Simulation summary

Task: estimate the DFT (r2SCAN) result for Cd5ZnS3Se3 [R3].
Answer: length of lattice vector a 7.242 Å, length of lattice vector c 20.57 Å, mass density 5.121 g cm⁻³ and average nearest-neighbour interatomic distance 2.505 Å

Q: What does DFT (r2SCAN) give for ScZn2 [P-3m1]?
A: The length of lattice vector a is 4.536 Å, the length of lattice vector c is 5.638 Å, the mass density is 5.808 g cm⁻³ and the average nearest-neighbour interatomic distance is 2.739 Å.